{"formula": "Mn2ZrWO8", "sg": "Cmmm", "xc": "GGA-PBEsol", "remark": "not the ground state; without LO-TO splitting", "highest optical phonon frequency at Γ [cm-1]": 767}
{"formula": "Sn2SbSe4", "sg": "Fdd2", "xc": "PET-OMAD-S (machine-learned potential)", "remark": "without LO-TO splitting", "highest optical phonon frequency at Γ [cm-1]": 183}
{"formula": "Sc2CoAl3", "sg": "P6_3/mmc", "xc": "GGA-PBEsol", "remark": "without LO-TO splitting", "highest optical phonon frequency at Γ [cm-1]": 475}
{"formula": "MgPt5Zn4", "sg": "P4/mmm", "xc": "GGA-PBEsol", "remark": "without LO-TO splitting", "highest optical phonon frequency at Γ [cm-1]": 302}
{"formula": "HgZn2Te3", "sg": "I-4m2", "xc": "PET-MAD-S 1.6 (machine-learned potential)", "remark": "without LO-TO splitting", "highest optical phonon frequency at Γ [cm-1]": 184}
{"formula": "La2HfZrPt2", "sg": "Ibam", "xc": "PET-MAD-S 1.6 (machine-learned potential)", "remark": "without LO-TO splitting", "highest optical phonon frequency at Γ [cm-1]": 205}
{"formula": "Ga2Al2AsSb3", "sg": "Cm", "xc": "PET-MAD-S 1.6 (machine-learned potential)", "remark": "without LO-TO splitting", "highest optical phonon frequency at Γ [cm-1]": 344}
{"formula": "Ba2GaSn6", "sg": "Fm-3m", "xc": "GGA-PBEsol", "remark": "without LO-TO splitting", "highest optical phonon frequency at Γ [cm-1]": 137}
{"formula": "CaInF6", "sg": "Fm-3m", "xc": "PET-MAD-S 1.6 (machine-learned potential)", "remark": "without LO-TO splitting", "highest optical phonon frequency at Γ [cm-1]": 540}
{"formula": "HfZrN2", "sg": "P63/mmc", "xc": "PET-OMat-S (machine-learned potential)", "remark": "without LO-TO splitting", "highest optical phonon frequency at Γ [cm-1]": 555}
{"formula": "VNiGa", "sg": "P-6m2", "xc": "MACE-MPA-0 (machine-learned potential)", "remark": "without LO-TO splitting", "highest optical phonon frequency at Γ [cm-1]": 237}
{"formula": "Co3Ag2Cu2", "sg": "I4mm", "xc": "EAM (force field)", "remark": "without LO-TO splitting", "highest optical phonon frequency at Γ [cm-1]": 268}